DFT results

formula  space group  theory  remark  net magnetic moment [μB per atom]
RbCu2I3  Pnma  r²SCAN+rVV10  -  0.00
tetragonal Sc5Ni2Sn  No. 140  r2SCAN meta-GGA  the magnetic order is undecided  0.04
cubic ZrCo4Cd  No. 216  r2SCAN meta-GGA  -  0.97
CuV2O6  P-1  HSE06 hybrid DFT  the magnetic order is undecided  0.11
tetragonal CrTiN2  No. 141  r2SCAN meta-GGA  -  0.56
monoclinic K2Zn2ZrOS4  No. 12  r2SCAN meta-GGA  -  0.00
rhombohedral Zr3N4  No. 166  DFT (PBEsol)  -  0.00
Sb2Se2S  R-3m  HSE06+D3  -  0.00
tetragonal SrFeO4  No. 141  HSE06 hybrid DFT  -  0.00
rhombohedral NiAl2SiO6  No. 146  r²SCAN+U  -  0.00
orthorhombic Ta3V3Ni16Si7  No. 42  r2SCAN meta-GGA  -  0.05
orthorhombic W2CoB2  No. 71  r2SCAN meta-GGA  -  0.00
trigonal Y2Al25N27  No. 156  r2SCAN meta-GGA  -  0.00
hexagonal Cs3Al2H3F6  No. 176  r²SCAN+rVV10  -  0.00
monoclinic AgMg3PdVO4(PO4)2  No. 15  r²SCAN+rVV10  -  0.00
orthorhombic HfTi2N3  No. 71  r2SCAN meta-GGA  -  0.00
tetragonal ZrGe2  No. 141  r2SCAN meta-GGA  -  0.00
rhombohedral Zn2AuAlS4  No. 166  r2SCAN meta-GGA  -  0.00
tetragonal ZrVSi  No. 129  DFT (PBEsol)  -  0.00
hexagonal BaAc2GeSe2  No. 194  r²SCAN+rVV10  -  0.00
tetragonal Ta2Re  No. 139  r2SCAN meta-GGA  -  0.00
orthorhombic ZrRuB  No. 51  DFT (PBEsol)  -  0.00
Mg2AsN3  Cmc21  HSE06 hybrid DFT  -  0.00
rhombohedral LiAuSc6I12  No. 148  r²SCAN+rVV10  -  0.00
MgZnS2  P3m1  HSE06 hybrid DFT  -  0.00
trigonal AlSbTe3  No. 164  rev-vdW-DF2  -  0.00
CoIrGa2  Fm-3m  r2SCAN meta-GGA  -  0.00
AgBiOTe  P4/nmm  HSE06 hybrid DFT  -  0.00
monoclinic Y2(CN2)3  No. 12  HSE06 hybrid DFT  -  0.00
trigonal PtGaGe  No. 156  r2SCAN meta-GGA  -  0.00
trigonal Sr3Bi2Al2O3  No. 143  r²SCANh  -  0.00
cubic Mg3WN4  No. 215  r²SCAN+rVV10  -  0.00